First-principles data

formula & symmetry & system & functional & remark & result \\
\hline
gas-phase reaction Ga(OEt)3 + NH3 → Ga(NH2)(OEt)2 + EtOH & - & - & r2SCAN-D4//PBE0-D3(BJ) & not checked against measurements; the saddle lies below the separated products; the reactants first form a complex; the barrier from the reactants' complex may be much higher & activation enthalpy at 298 K (one step, from separated reactants) -32.9 kJ/mol \\
gas-phase dissociation InCl(NEtMe)⁺ (rearranged) → In(NEtMe)⁺ + Cl & - & - & ωB97M-V//ωB97X-D3(BJ) & not checked against measurements; the ion is at best metastable & dissociation energy at 0 K 2.26 eV \\
free-standing wurtzite (P6_3mc) GaN(11$\bar{2}$0) slab with 10 cation layers & - & 29 Å² surface cell, 1 NH$_3$ added to each of the top and bottom faces & PBEsol on r2SCAN+rVV10 geometries & not checked against measurements & surface energy (mean of both faces, relative to the crystal and free NH3 at 0 K) 0.90 J/m2; energy relative to the bulk wurtzite (P63mc) phase and free NH3 at 0 K 161.3 meV per cation; energy change from the bare film (per NH3 taken up, negative if favorable) -1.717 eV \\
indium zinc oxide (amorphous, 1 In per 3 Zn) & - & Zn atom (bonded to 4 O; 3.86 Å from the defect) at an O vacancy holding two H (charge +2; as one H on metal and a hydroxyl; the missing O was bonded to 1 In and 3 Zn; nearest metals Zn at 2.0 Å, Zn at 2.3 Å, Zn at 2.4 Å, In at 2.4 Å and Zn at 3.2 Å) & DFT-r2SCAN & not checked against measurements; a learned potential made the glass; without the cell's charged background, about 0.2 eV higher per unit of positive charge; with the core hole its sign may differ & initial-state Zn 1s binding-energy shift (relative to its element's mean in the defect-free film) -0.01 eV; initial-state Zn 1s binding-energy shift (relative to the same atom without the defect) 0.22 eV \\
surface reaction SiBrI$_2$(a) → SiI$_2$(a) + Br(a) on the Si termination of TiSi(210) (unit cell axes b < c < a) & - & - & RPBE//rev-vdW-DF2 & no saddle was found on the path & energy of the proposed path's top above the adsorbed reactant 0.04 eV \\
molybdenum mononitride & Pnma & H interstitial migration, at the highest saddle for diffusion along [010], H next to 1 N, host N displaced off the lattice sites & DFT-r2SCAN & - & vibrational energy ħω of H in the fixed host (lower of two modes across the path) 188 meV; vibrational energy ħω of H in the fixed host (higher of two modes across the path) 366 meV \\
gas-phase dissociation SeH(SiMe3) → Se(SiMe3) + H & - & - & ωB97M-V//ωB97X-D3(BJ) & not checked against measurements & bond dissociation energy at 0 K 3.24 eV \\
the gas-phase ion-pair formation e⁻ + InH(OH)2 → InH(OH)⁺ + OH⁻ + e⁻ & - & - & B2GP-PLYP-D3(BJ)//ωB97X-D3(BJ) & not checked against measurements & thermochemical threshold energy at 0 K 9.09 eV \\
dried amorphous SiO$_2$ surface with strained, exposed Si and a free OH density of 1.4 nm⁻² & - & C atom (bonded to H, O and 2 C) of intact adsorbed iPrOH, coverage 0.69 × 10¹⁴ cm⁻² & HSE06 ΔSCF on r2SCAN+rVV10 geometries & its lab check passed, but had no case like this; one small patch, and a learned potential made the glass; the surface is metastable, as it has a lower form; at best metastable, as a reacted form is lower & core-level C 1s binding energy (from the vacuum level of the adsorbate-free surface, calibrated to one measured line) 293.75 eV \\
TiCl$_4$ adsorbed on bare Ge(111), with adatoms and rest atoms (2×2) & - & undissociated, 0.60 molecules/nm² & rev-vdW-DF2//r2SCAN+rVV10 & the same calculation in r2SCAN+rVV10 missed its lab check; at best metastable, as a reacted form is lower in r2SCAN+rVV10 & adsorption energy (negative if bound) -0.66 eV \\
gaseous ZrCp(NMe2)2 & - & name: (cyclopentadienyl)bis(dimethylamido)zirconium & PBE0-D3(BJ)//ωB97X-D3(BJ) & not checked against measurements; a ground state's spin is unsure; more diffuse functions might bind the anion more; the ion is at best metastable & adiabatic electron affinity 0.00 eV; anion vertical detachment energy 0.05 eV \\
rutile TiO2 with 2 Al for Ti and 1 O vacancy in 16 formula units & - & lowest arrangement found, (101) film strained 50% of the way to the lattice of RuO2, space group P1, the ideal rutile cell's axes & DFT (LDA) & not checked against measurements; the rutile cell can't hold a distortion that may lower it; for one orientation of the dopants; undoped rutile TiO2 comes out much too soft; includes local shifts around the defects & mean polar displacement of Ti along a 0.034 Å; mean polar displacement of Ti along b 0.033 Å; mean polar displacement of Ti along c 0.000 Å \\
clean copper (100) surface & - & ordered monolayer of the alkyne C20H38 (R-C≡CH → RCC* + ½ H2, R = octadecyl) & rev-vdW-DF2 & this kind of calculation missed its lab check & packing density with the lowest energy per molecule (out of 3.94, 4.51 and 5.26) 3.94 molecules/nm² \\
the gas-phase reaction P(NMe2)3 + NH3 → P(NH2)(NMe2)2 + HNMe2 & - & - & PBE0-D3(BJ) & not checked against measurements & reaction enthalpy at 298 K 9.5 kJ/mol; reaction entropy at 298 K and 1 bar 23 J/(mol K) \\
a single H adatom on bare Si(100), with buckled dimers (p(2×2)) & - & - & rev-vdW-DF2 & the same calculation in r2SCAN+rVV10 missed its lab check on barriers; the search for paths was incomplete & hopping diffusion barrier in the easiest direction 1.663 eV; hopping diffusion barrier in the second easiest direction 1.786 eV \\
substitutional Mo at the Ni site 1.7 Å below the Ni/Si-terminated NiSi(111) surface & - & axes chosen so that b < a < c & rev-vdW-DF2 & this method missed its lab check on pure metals & substitution energy (Mo taken from solid Mo, Ni returned to ferromagnetic solid Ni) 1.37 eV; segregation energy (from the like site 4.0 Å deep, negative if this site is favored) -0.04 eV \\
BCl$_3$-adsorbed hydroxylated m-ZrO$_2$ ($\bar{1}$11) surface, 4.5 bridging OH groups/nm² & - & undissociated, 0.75 molecules/nm² & r2SCAN+rVV10 & a bond of the surface opens & deformation energy of the surface 0.94 eV; deformation energy of the adsorbate 2.04 eV; interaction energy of the deformed adsorbate and surface -5.65 eV; nonlocal dispersion term of the adsorption energy -0.49 eV; zero-point energy change on adsorption 0.03 eV; highest harmonic wavenumber of the adsorbate 1070 cm-1 \\
the gas-phase dissociative ionization e⁻ + InH3 → InH2 + H⁺ + 2 e⁻ & - & - & B2GP-PLYP-D3(BJ)//ωB97X-D3(BJ) & not checked against measurements & thermochemical threshold energy at 0 K 16.53 eV \\
WSi2 & - & step along [3-31] on the (110) surface, C11b structure, unreconstructed, one layer high, from the vicinal (3 2 -3) surface with terraces 5.7 Å wide & r2SCAN+rVV10 on rescaled PBEsol geometries & such dipoles came out smaller than the few measured ones & step dipole moment per period (positive if it lowers the work function) -0.153 D \\
Si-Ge bond breaking by H2O in the water-solvated SiH(OH)$_2$-GeH$_3$ cluster model of SiGe & - & 3 further explicit waters, in pure water, a second alternative to the lowest path found, associative path & PBE0-D3(BJ)/SMD//B3LYP-D4 & this method missed its lab check; ωB97M-V's barriers for Ge and SiGe are far above those from measured etch rates & Gibbs energy barrier at 25 °C (largest rise from the reactants or any minimum reached first) 82.7 kJ/mol \\
TaO$_2$ + H⁺ + 2e⁻ channel in the electron ionization of gas-phase TaO$_2$H & - & - & ωB97M-V//ωB97X-D3(BJ) & not checked against measurements & thermochemical threshold energy at 0 K 16.54 eV \\
amorphous Al$_2$O$_3$ film surface with an areal OH density of 7.2/nm² & - & inhibitor layer of pyrrole (bound by pyrrole + OH* → C4H4N* + H2O), A = 1.11 nm² per cell & rev-vdW-DF2//r2SCAN+rVV10 & r2SCAN+rVV10 missed its lab check on layers' densities and losses; one patch of a glass that a learned potential made; sensitive to the site; the slab has a lower form; this layer may not form & saturation coverage (until sites run out or further molecules gain over 0.6 eV less than the first) 2.7 molecules per nm² \\
M-phase (P21/c) Hf$_{0.5}$Zr$_{0.5}$O$_2$ (111) film with 5 layers of metal ions and vacuum on both sides & - & alternating Hf and Zr planes, 4 HF adsorbed per 49 Å² cell on each surface & r2SCAN+rVV10 & not checked against measurements; sensitive to the arrangement of H; the k-mesh can miss a band edge & electron affinity (from the bulk band edge, face with the higher vacuum level) 3.29 eV; electron affinity (from the bulk band edge, face with the lower vacuum level) 3.24 eV \\
vacancy of Li at the 180° domain wall on (11-20) in R3c LiNbO3 & - & on the Y wall with the defect in charge state -1 at (0.25, 0.25, 0.25) of the paraelectric parent's rhombohedral cell, one defect every 82 Å² of wall & PBEsol on r2SCAN+rVV10 geometries & not checked against measurements & barrier for the same area of wall without the defect 0.172 eV \\